Simulation summary

## SrHfTeO6 (P312)
HSE06 results
computed smallest direct gap: 4.79 eV
computed Eg (with SOC): 4.66 eV

## Mg5PtV12O36 (P-1), (1-10) surface
r2SCAN results
valence band maximum below the vacuum level: 7.43 eV

## ZrAl2BaO6 (#2)
HSE06 results
computed electronic band gap: 6.56 eV

## Pb3NdAlTi3O12 (R3c)
HSE06 results
remark: 4f levels left out
computed Eg (with SOC): 2.89 eV

## Cr15KS24 (#10)
r2SCAN results
remark: the magnetic order is undecided
magnetization M: 0.78 Bohr magnetons per atom

## (010)-oriented B2S3 surface (#8)
r2SCAN+rVV10 results
surface formation energy: 0.32 J/m²

## NO2SbF6 (#65)
G₀W₀@r2SCAN (with r2SCAN's spin-orbit coupling added) results
minimum vertical band gap from one-shot GW with spin-orbit coupling: 9.58 eV
computed ΔEg (direct minus fundamental, SOC-corrected G0W0): 0.07 eV

## PtTlSb (F-43m), (310) surface
r2SCAN+rVV10 results
surface formation energy: 0.59 J/m²

## Sc4EuO6 (#63)
r2SCAN results
magnetization M: 0.00 Bohr magnetons per atom

## Mo2FeNiSr2Ba2O12 (#47)
r2SCAN+U results
maximum atomic magnetic moment μ_max: 3.54 μB
spontaneous magnetization: 0.00 T
energy gain of the FM state over the most stable alternative spin configuration: -10 meV per magnetic atom

## Ga4Ni6Mg9O21 (#2)
r2SCAN+U results
volumetric mass density: 5.15 g/cm³
formation energy ΔEcp relative to the most competing phases: 51 meV per atom

## Tc2P (Pnma), (101) surface
r2SCAN results
workfunction: 4.83 eV

## CaFe2Sb2P6O24 (#148)
r2SCAN+U results
modulus of rigidity: 53 GPa
E: 129 GPa

## Be4ZnS5 (#4)
r2SCAN results
DOS effective mass of electrons mde: 1.22 m_e
density of states effective mass of holes mdh: 1.64 m_e
minimum interband spacing to the next-higher band over near-edge electron states: 0.00 eV
electron effective mass in the lightest direction: 0.47 m_e
effective electron mass mn* in the direction of largest mass: 0.81 m_e
magnitude of the exchange splitting of the conduction band edge: 0.00 eV

## Ac3NaGeS3 (#221)
r2SCAN results
volumetric mass density: 6.04 g/cm³
formation energy ΔEcp relative to the most competing phases: 2 meV per atom
cohesive energy of the solid: 4.94 eV atom⁻¹
DOS(EF): 0.05 per eV per atom

## (100)-oriented B-Ta2O5 surface (#15), on: cation
r2SCAN results
remark: with the H2O split
energy of adsorption of H2O at a metal or metalloid ion site: -1.06 eV
H2O adsorption energy minus NH3 adsorption energy on a metal/metalloid cation: 0.26 eV

## Mo8AlSi15 (P4mm)
r2SCAN results
atomic volume: 13.4 Å3/atom

## Zn2SiO4-III (#62)
HSE06 results
computed smallest direct gap: 4.66 eV
volumetric mass density: 4.20 g/cm³
formation energy ΔEcp relative to the most competing phases: 13 meV per atom
experiment: Zn2SiO4 (willemite, R-3): band gap 5.4 eV, density 4 g/cm³

## (100)-oriented ZnPd6Zr surface (#123)
r2SCAN results
surface formation energy: 1.61 J/m²

## Mg2Sr2As2S (#166)
HSE06 results
computed electronic band gap: 2.09 eV

## BeMgSi2N4 (#7)
an optimally tuned hybrid (PBE-based) results
excess of the minimum direct energy gap over Eg as predicted by the optimally tuned hybrid: 0.30 eV
tuned short-range Fock exchange fraction α: 29.4 %
spatial spread of the Wannier orbital on which the hybrid functional is tuned: 1.23 Å²

## PtV2 (#63)
r2SCAN results
magnetization M: 0.00 Bohr magnetons per atom

## (010)-oriented Nb8Cu2O21 surface (#12)
r2SCAN results
surface formation energy: 0.78 J/m²

## CoB (Cmcm), (101) surface
r2SCAN results
surface formation energy: 2.25 J/m²